First-principles data

clean (110) surface of RuAl, surface Ru atom (bonded to 6 Al and 4 Ru, and to 2 C of the adsorbate; 0.2 Å above the adsorbate-free surface's top heavy atom; one of 2 alike) beside intact adsorbed aniline, coverage 1.00 per nm² by RPBE ΔSCF on r2SCAN+rVV10 geometries (remark: its lab check passed, but had no case like this) => Ru 3d5/2 BE shift from the substrate signal 0.21 eV